Relaxed structures from a DFT study of Hf on Ge's site at the Lomer edge dislocation in Ge (Fd-3m)

They can include metastable forms and reference structures, such as a clean host or a free molecule. Learned potentials proposed many of the starting structures, and made any amorphous part.

The defect in the dipole's cell (Ge559Hf), relaxed in r2SCAN:
560
Lattice="19.962 -20.1924 -2.0262 19.9653 20.1924 1.9898 0 0 16.0607" pbc="T T T"
Ge 20.032 -18.035 -0.018
Ge 18.15 -16.551 -0.018
Ge 22.14 -16.591 -0.021
Ge 20.483 -12.269 -0.019
Ge 24.495 -12.271 -0.024
Ge 16.581 -12.207 -0.015
Ge 12.645 -12.093 -0.013
Ge 14.651 -10.768 -0.014
Ge 18.556 -10.787 -0.016
Ge 22.494 -10.819 -0.022
Ge 26.565 -10.849 -0.026
Ge 8.65 -6.767 -0.008
Ge 12.646 -6.768 -0.012
Ge 16.527 -6.602 -0.014
Ge 20.414 -6.469 -0.02
Ge 24.441 -6.44 -0.024
Ge 28.564 -6.315 -0.027
Ge 32.667 -6.32 -0.03
Ge 10.648 -5.47 -0.01
Ge 6.786 -5.259 -0.008
Ge 14.513 -5.262 -0.012
Ge 18.367 -5.05 -0.017
Ge 22.359 -5.007 -0.02
Ge 34.818 -4.959 -0.032
Ge 26.42 -4.949 -0.025
Ge 30.623 -4.794 -0.028
Ge 9.409 -1.303 -0.009
Ge 11.905 -1.307 -0.01
Ge 5.636 -0.818 -0.004
Ge 15.69 -0.812 -0.015
Ge 27.868 -0.777 -0.023
Ge 1.601 -0.743 -0.002
Ge 19.789 -0.696 -0.017
Ge 37.489 -0.694 -0.036
Ge 33.386 -0.579 -0.033
Ge 24.164 -0.364 -0.022
Ge 24.165 -2.012 1.909
Ge 28.771 2.52 1.948
Ge 19.676 -19.443 1.99
Ge 22.325 -15.157 1.986
Ge 18.344 -15.133 1.989
Ge 20.384 -13.698 1.987
Ge 24.417 -13.738 1.983
Ge 16.508 -13.58 1.992
Ge 10.641 -9.428 1.995
Ge 14.659 -9.425 1.993
Ge 18.564 -9.389 1.99
Ge 22.501 -9.364 1.983
Ge 26.569 -9.345 1.982
Ge 30.609 -9.342 1.98
Ge 8.631 -8.098 1.999
Ge 12.654 -8.102 1.994
Ge 16.586 -7.977 1.992
Ge 20.495 -7.906 1.984
Ge 24.503 -7.914 1.981
Ge 28.586 -7.833 1.981
Ge 10.653 -4.169 1.997
Ge 6.877 -3.897 1.999
Ge 14.434 -3.899 1.995
Ge 18.203 -3.623 1.984
Ge 22.231 -3.524 1.955
Ge 26.299 -3.5 1.998
Ge 34.955 -3.497 1.977
Ge 30.651 -3.29 2.006
Ge 8.881 -2.593 1.996
Ge 12.428 -2.597 1.998
Ge 5.195 -2.215 2.003
Ge 16.117 -2.215 1.992
Ge 20.086 -2.134 1.978
Ge 28.33 -2.054 2.013
Ge 37.148 -2.111 1.973
Ge 32.982 -1.984 1.983
Ge 8.27 1.973 2.001
Ge 13.017 1.97 1.993
Ge 4.096 2.114 2.005
Ge 17.183 2.115 1.989
Ge 21.187 2.165 1.971
Ge 36.037 2.219 1.973
Ge 32.347 2.605 1.989
Ge 10.641 3.237 1.997
Ge 6.295 3.496 2.001
Ge 14.984 3.496 1.995
Ge 19.087 3.612 1.992
Ge 22.981 3.744 2.046
Ge 26.74 3.85 1.974
Ge 34.359 3.908 1.978
Ge 30.536 4.139 1.956
Ge 8.616 7.825 1.999
Ge 12.668 7.824 1.997
Ge 16.748 7.924 1.995
Ge 20.75 7.941 1.991
Ge 24.661 7.989 1.984
Ge 28.582 8.102 1.979
Ge 10.643 9.33 1.998
Ge 14.68 9.343 1.996
Ge 18.742 9.384 1.992
Ge 22.688 9.409 1.986
Ge 26.585 9.434 1.983
Ge 30.598 9.425 1.978
Ge 24.738 13.591 1.984
Ge 16.829 13.743 1.994
Ge 20.861 13.706 1.989
Ge 22.9 15.14 1.987
Ge 18.919 15.162 1.99
Ge 24.915 2.225 2.076
Ge 20.04 -18.034 3.997
Ge 22.145 -16.59 3.994
Ge 18.161 -16.549 3.998
Ge 20.483 -12.269 3.995
Ge 24.494 -12.271 3.991
Ge 16.581 -12.208 4
Ge 12.643 -12.101 3.995
Ge 26.565 -10.85 3.989
Ge 14.649 -10.772 3.996
Ge 18.556 -10.787 3.997
Ge 22.494 -10.818 3.991
Ge 8.651 -6.768 4.007
Ge 12.644 -6.772 4.003
Ge 16.526 -6.603 3.999
Ge 20.418 -6.461 3.98
Ge 24.43 -6.45 3.99
Ge 28.565 -6.323 3.994
Ge 32.673 -6.329 3.996
Ge 10.648 -5.471 4.005
Ge 6.787 -5.259 4.007
Ge 14.511 -5.264 4.002
Ge 18.365 -5.047 3.991
Ge 22.364 -4.99 3.966
Ge 26.411 -4.971 3.992
Ge 34.818 -4.958 3.985
Ge 30.629 -4.811 4.003
Ge 9.403 -1.306 4.005
Ge 11.896 -1.309 4.005
Ge 5.635 -0.818 4.011
Ge 15.661 -0.82 3.999
Ge 1.6 -0.743 4.013
Ge 19.699 -0.74 3.992
Ge 23.733 -0.705 3.982
Ge 37.486 -0.691 3.98
Ge 27.83 -0.584 3.979
Ge 33.38 -0.558 3.985
Ge 7.864 0.557 4.009
Ge 13.43 0.556 4.001
Ge 3.756 0.696 4.013
Ge 17.536 0.698 3.996
Ge 21.58 0.76 3.984
Ge 25.589 0.832 4.032
Ge 35.606 0.822 3.983
Ge 29.343 1.291 3.992
Ge 31.837 1.304 3.989
Ge 10.641 4.773 4.005
Ge 6.429 4.958 4.009
Ge 14.851 4.958 4.003
Ge 18.909 5.044 4.001
Ge 22.847 5.126 4.043
Ge 26.727 5.245 3.989
Ge 34.461 5.267 3.986
Ge 30.58 5.447 3.972
Ge 8.588 6.306 4.006
Ge 12.692 6.305 4.004
Ge 16.819 6.458 4.003
Ge 20.82 6.539 4.016
Ge 24.726 6.617 3.99
Ge 28.592 6.759 3.978
Ge 32.581 6.754 3.974
Ge 14.685 10.845 4.004
Ge 18.75 10.833 4.001
Ge 22.694 10.804 3.994
Ge 26.592 10.774 3.991
Ge 24.667 12.221 3.992
Ge 16.749 12.278 4.002
Ge 20.763 12.28 3.996
Ge 12.673 12.357 4.006
Ge 19.103 16.596 3.998
Ge 23.086 16.558 3.995
Ge 21.206 18.041 3.995
Ge 19.678 -19.442 6.004
Ge 22.327 -15.156 6.002
Ge 18.348 -15.131 6.005
Ge 20.386 -13.696 6.003
Ge 24.418 -13.738 5.999
Ge 16.512 -13.578 6.01
Ge 10.638 -9.436 6.012
Ge 14.654 -9.432 6.008
Ge 18.564 -9.385 6.001
Ge 22.495 -9.367 5.999
Ge 26.566 -9.347 5.997
Ge 30.608 -9.345 5.997
Ge 8.634 -8.099 6.015
Ge 12.651 -8.108 6.01
Ge 16.582 -7.98 6.005
Ge 20.496 -7.9 5.992
Ge 24.497 -7.92 5.997
Ge 28.583 -7.838 5.998
Ge 10.646 -4.17 6.013
Ge 6.872 -3.898 6.014
Ge 14.423 -3.903 6.011
Ge 18.177 -3.636 6.003
Ge 22.159 -3.596 5.999
Ge 26.267 -3.507 5.997
Ge 34.947 -3.494 5.991
Ge 30.61 -3.253 5.995
Ge 8.875 -2.594 6.013
Ge 12.42 -2.598 6.013
Ge 5.192 -2.215 6.018
Ge 16.101 -2.218 6.007
Ge 20.054 -2.148 6.002
Ge 24.075 -2.11 5.999
Ge 37.144 -2.11 5.987
Ge 28.234 -1.984 5.998
Ge 32.972 -1.975 5.992
Ge 8.271 1.972 6.016
Ge 13.018 1.97 6.009
Ge 4.099 2.114 6.02
Ge 17.187 2.113 6.005
Ge 21.203 2.156 5.999
Ge 25.146 2.227 6.025
Ge 36.054 2.22 5.99
Ge 28.826 2.592 5.997
Ge 32.372 2.597 5.993
Ge 10.642 3.237 6.013
Ge 6.298 3.496 6.016
Ge 14.987 3.495 6.01
Ge 19.1 3.606 6.006
Ge 23.067 3.655 6.008
Ge 26.826 3.901 6.008
Ge 34.375 3.904 5.993
Ge 30.595 4.167 5.995
Ge 8.616 7.824 6.014
Ge 12.668 7.823 6.012
Ge 16.749 7.924 6.011
Ge 20.747 7.952 6.019
Ge 24.671 7.989 6
Ge 28.585 8.097 5.99
Ge 10.643 9.329 6.014
Ge 14.68 9.342 6.012
Ge 18.739 9.391 6.015
Ge 22.693 9.407 6
Ge 26.592 9.435 5.999
Ge 30.6 9.422 5.989
Ge 24.74 13.592 5.999
Ge 16.828 13.745 6.008
Ge 20.863 13.707 6.005
Ge 22.901 15.14 6.002
Ge 18.92 15.162 6.005
Ge 20.04 -18.034 8.012
Ge 22.145 -16.59 8.009
Ge 18.162 -16.549 8.012
Ge 20.481 -12.269 8.012
Ge 24.493 -12.271 8.007
Ge 16.585 -12.202 8.016
Ge 12.645 -12.099 8.027
Ge 26.563 -10.851 8.005
Ge 14.65 -10.769 8.022
Ge 18.561 -10.778 8.015
Ge 22.491 -10.819 8.009
Ge 8.648 -6.768 8.023
Ge 12.64 -6.774 8.018
Ge 16.518 -6.608 8.015
Ge 20.396 -6.487 8.011
Ge 24.424 -6.456 8.007
Ge 28.556 -6.317 8.003
Ge 32.66 -6.316 8.001
Ge 10.645 -5.471 8.021
Ge 6.785 -5.259 8.022
Ge 14.505 -5.266 8.018
Ge 18.355 -5.055 8.013
Ge 22.336 -5.03 8.01
Ge 26.397 -4.965 8.005
Ge 34.812 -4.955 7.999
Ge 30.607 -4.786 8.002
Ge 9.401 -1.307 8.021
Ge 11.894 -1.31 8.02
Ge 5.635 -0.818 8.026
Ge 15.657 -0.821 8.015
Ge 1.601 -0.743 8.028
Ge 19.69 -0.745 8.013
Ge 23.728 -0.697 8.009
Ge 37.488 -0.691 7.995
Ge 27.826 -0.566 8.007
Ge 33.383 -0.557 7.998
Ge 7.863 0.557 8.024
Ge 13.428 0.556 8.017
Ge 3.757 0.696 8.028
Ge 17.532 0.697 8.014
Ge 21.573 0.752 8.01
Ge 25.599 0.819 8.01
Ge 35.611 0.823 7.996
Ge 29.357 1.3 8.003
Ge 31.849 1.309 8.002
Ge 10.642 4.773 8.021
Ge 6.429 4.958 8.024
Ge 14.855 4.956 8.017
Ge 18.917 5.038 8.013
Ge 22.889 5.072 8.011
Ge 26.743 5.28 8.006
Ge 34.465 5.267 8.001
Ge 30.602 5.473 8.003
Ge 8.589 6.305 8.022
Ge 12.694 6.303 8.019
Ge 16.825 6.455 8.016
Ge 20.849 6.507 8.012
Ge 24.729 6.618 8.007
Ge 28.609 6.778 8.005
Ge 32.598 6.771 8.001
Ge 14.686 10.842 8.022
Ge 18.744 10.845 8.015
Ge 22.699 10.801 8.008
Ge 26.596 10.774 8.007
Ge 24.67 12.221 8.006
Ge 16.744 12.284 8.016
Ge 20.766 12.279 8.011
Ge 12.675 12.351 8.025
Ge 19.099 16.597 8.013
Ge 23.084 16.558 8.01
Ge 21.204 18.041 8.01
Ge 19.676 -19.443 10.019
Ge 22.325 -15.156 10.018
Ge 18.344 -15.132 10.022
Ge 20.384 -13.697 10.019
Ge 24.416 -13.738 10.014
Ge 16.511 -13.576 10.023
Ge 10.64 -9.427 10.032
Ge 14.659 -9.423 10.027
Ge 18.565 -9.384 10.028
Ge 22.496 -9.366 10.017
Ge 26.566 -9.347 10.012
Ge 30.609 -9.345 10.007
Ge 8.631 -8.098 10.031
Ge 12.654 -8.102 10.029
Ge 16.586 -7.975 10.027
Ge 20.497 -7.9 10.03
Ge 24.497 -7.92 10.017
Ge 28.584 -7.838 10.008
Ge 10.647 -4.17 10.028
Ge 6.872 -3.898 10.03
Ge 14.423 -3.903 10.026
Ge 18.177 -3.637 10.022
Ge 22.159 -3.596 10.02
Ge 26.267 -3.508 10.014
Ge 34.947 -3.494 10.007
Ge 30.611 -3.254 10.01
Ge 8.875 -2.594 10.029
Ge 12.42 -2.598 10.028
Ge 5.192 -2.215 10.034
Ge 16.101 -2.218 10.023
Ge 20.053 -2.149 10.024
Ge 24.074 -2.111 10.019
Ge 37.144 -2.11 10.002
Ge 28.234 -1.984 10.014
Ge 32.971 -1.974 10.005
Ge 8.271 1.972 10.032
Ge 13.018 1.97 10.025
Ge 4.099 2.114 10.035
Ge 17.187 2.113 10.023
Ge 21.203 2.155 10.022
Ge 25.146 2.226 9.996
Ge 36.054 2.221 10.004
Ge 28.825 2.592 10.009
Ge 32.372 2.597 10.01
Ge 10.642 3.237 10.028
Ge 6.298 3.496 10.031
Ge 14.987 3.495 10.025
Ge 19.099 3.606 10.022
Ge 23.067 3.654 10.014
Ge 26.826 3.901 10.003
Ge 34.375 3.904 10.009
Ge 30.595 4.167 10.01
Ge 8.615 7.823 10.03
Ge 12.67 7.821 10.027
Ge 16.752 7.921 10.022
Ge 20.747 7.952 10.005
Ge 24.671 7.988 10.016
Ge 28.587 8.098 10.019
Ge 10.644 9.326 10.028
Ge 14.684 9.337 10.025
Ge 18.739 9.39 10.014
Ge 22.694 9.407 10.017
Ge 26.592 9.435 10.014
Ge 30.601 9.424 10.016
Ge 24.738 13.591 10.014
Ge 16.824 13.747 10.025
Ge 20.861 13.707 10.019
Ge 22.899 15.141 10.017
Ge 18.917 15.163 10.02
Ge 20.032 -18.034 12.027
Ge 18.151 -16.55 12.028
Ge 22.14 -16.59 12.024
Ge 20.482 -12.269 12.028
Ge 24.494 -12.271 12.022
Ge 16.581 -12.206 12.032
Ge 12.644 -12.093 12.035
Ge 26.564 -10.85 12.021
Ge 14.651 -10.768 12.034
Ge 18.556 -10.786 12.032
Ge 22.493 -10.818 12.026
Ge 8.649 -6.767 12.039
Ge 12.645 -6.768 12.035
Ge 16.528 -6.6 12.036
Ge 20.418 -6.461 12.041
Ge 24.43 -6.45 12.023
Ge 28.566 -6.323 12.013
Ge 32.673 -6.329 12.006
Ge 10.647 -5.47 12.037
Ge 6.786 -5.258 12.039
Ge 14.512 -5.261 12.036
Ge 18.366 -5.045 12.036
Ge 26.411 -4.972 12.019
Ge 34.819 -4.96 12.01
Ge 30.629 -4.811 12.002
Ge 9.403 -1.306 12.036
Ge 11.896 -1.309 12.036
Ge 5.635 -0.818 12.041
Ge 15.661 -0.82 12.031
Ge 1.6 -0.743 12.043
Ge 19.699 -0.741 12.034
Ge 23.733 -0.706 12.036
Ge 37.486 -0.692 12.009
Ge 27.83 -0.584 12.034
Ge 33.381 -0.557 12.012
Ge 7.864 0.557 12.039
Ge 13.43 0.556 12.033
Ge 3.756 0.696 12.043
Ge 17.536 0.698 12.031
Ge 21.58 0.759 12.036
Ge 25.589 0.831 11.989
Ge 35.607 0.822 12.009
Ge 29.344 1.291 12.014
Ge 31.838 1.304 12.015
Ge 10.641 4.772 12.036
Ge 6.428 4.958 12.039
Ge 14.852 4.957 12.032
Ge 18.91 5.043 12.026
Ge 22.848 5.124 11.98
Ge 26.73 5.245 12.022
Ge 34.463 5.27 12.014
Ge 30.581 5.447 12.033
Ge 8.588 6.305 12.037
Ge 12.693 6.303 12.034
Ge 16.82 6.456 12.03
Ge 20.821 6.538 12.008
Ge 24.728 6.615 12.024
Ge 28.593 6.76 12.031
Ge 32.582 6.755 12.027
Ge 14.687 10.841 12.029
Ge 18.75 10.833 12.027
Ge 22.694 10.804 12.023
Ge 26.592 10.774 12.022
Ge 24.667 12.221 12.022
Ge 16.749 12.277 12.029
Ge 20.763 12.28 12.025
Ge 12.676 12.351 12.028
Ge 19.1 16.596 12.028
Ge 23.084 16.558 12.025
Ge 21.204 18.041 12.025
Ge 22.364 -4.991 12.054
Ge 24.918 2.222 13.948
Ge 19.677 -19.444 14.035
Ge 22.324 -15.157 14.033
Ge 18.342 -15.133 14.036
Ge 20.383 -13.698 14.034
Ge 24.416 -13.739 14.029
Ge 16.507 -13.58 14.039
Ge 10.64 -9.426 14.044
Ge 14.659 -9.424 14.04
Ge 18.564 -9.388 14.039
Ge 22.5 -9.363 14.033
Ge 26.569 -9.345 14.028
Ge 30.609 -9.342 14.024
Ge 8.63 -8.098 14.046
Ge 12.654 -8.101 14.042
Ge 16.586 -7.977 14.04
Ge 20.495 -7.905 14.038
Ge 24.503 -7.915 14.033
Ge 28.586 -7.833 14.026
Ge 10.653 -4.168 14.044
Ge 6.876 -3.896 14.046
Ge 14.435 -3.897 14.043
Ge 18.203 -3.622 14.042
Ge 26.3 -3.501 14.013
Ge 34.956 -3.5 14.019
Ge 30.652 -3.29 13.998
Ge 8.88 -2.593 14.045
Ge 12.428 -2.596 14.043
Ge 5.194 -2.215 14.049
Ge 16.118 -2.214 14.04
Ge 20.087 -2.134 14.049
Ge 28.33 -2.051 14.001
Ge 37.147 -2.112 14.016
Ge 32.982 -1.986 14.013
Ge 8.27 1.973 14.047
Ge 13.017 1.969 14.042
Ge 17.183 2.114 14.039
Ge 36.038 2.219 14.02
Ge 32.351 2.607 14.014
Ge 10.641 3.237 14.044
Ge 6.295 3.496 14.047
Ge 14.984 3.496 14.041
Ge 19.088 3.611 14.036
Ge 22.981 3.741 13.977
Ge 26.74 3.848 14.036
Ge 34.361 3.909 14.022
Ge 30.538 4.139 14.05
Ge 8.616 7.824 14.044
Ge 12.668 7.823 14.041
Ge 16.748 7.923 14.038
Ge 20.751 7.941 14.031
Ge 24.661 7.989 14.03
Ge 28.582 8.101 14.031
Ge 10.643 9.329 14.043
Ge 14.68 9.343 14.039
Ge 18.742 9.384 14.036
Ge 22.688 9.409 14.03
Ge 26.585 9.434 14.03
Ge 30.598 9.425 14.028
Ge 24.739 13.592 14.03
Ge 16.83 13.742 14.037
Ge 20.861 13.706 14.034
Ge 22.9 15.14 14.032
Ge 18.919 15.162 14.035
Ge 22.231 -3.524 14.064
Ge 24.166 -2.014 14.108
Ge 4.096 2.114 14.051
Ge 21.186 2.164 14.05
Ge 28.774 2.52 14.059
Ge 13.444 0.557 16.048
Ge 17.576 0.703 16.045
Ge 21.725 0.773 16.041
Ge 35.607 0.817 16.026
Ge 29.39 1.142 16.034
Ge 31.896 1.32 16.031
Hf 26.25 1.421 16.044
Ge 14.85 4.958 16.048
Ge 18.906 5.044 16.044
Ge 22.863 5.087 16.04
Ge 26.715 5.251 16.035
Ge 34.458 5.267 16.03
Ge 30.583 5.47 16.033
Ge 12.691 6.306 16.05
Ge 16.818 6.459 16.047
Ge 20.833 6.518 16.042
Ge 24.713 6.618 16.037
Ge 28.585 6.764 16.035
Ge 32.588 6.765 16.031
Ge 14.685 10.845 16.048
Ge 18.749 10.833 16.045
Ge 22.693 10.802 16.038
Ge 26.591 10.774 16.037
Ge 24.666 12.221 16.037
Ge 16.748 12.278 16.046
Ge 20.763 12.279 16.041
Ge 12.673 12.356 16.048
Ge 19.103 16.596 16.043
Ge 23.086 16.557 16.04
Ge 21.206 18.041 16.041
Ge 7.865 0.556 16.055
Ge 3.757 0.696 16.058
Ge 10.64 4.774 16.051
Ge 6.428 4.958 16.054
Ge 8.588 6.306 16.052
